DFT results

At the PET-OMat-S (machine-learned potential) level, NiAu [P4/nmm] (at 2 GPa) shows a frequency of the lowest Γ-point optical mode (negative values denote imaginary frequencies) of 73.60 1/cm.

According to r2SCAN meta-GGA, monoclinic ZrAgPO5 [No. 15] has a ΔEf of -2.52 eV/atom.

According to PET-MAD-S 1.6 (machine-learned potential), tetragonal Ga2MgSe4 [No. 82] has a ΔEf of -0.94 eV/atom.

According to r2SCAN meta-GGA, cubic Cr4NbHf [No. 216] has a ΔEf of 0.10 eV/atom.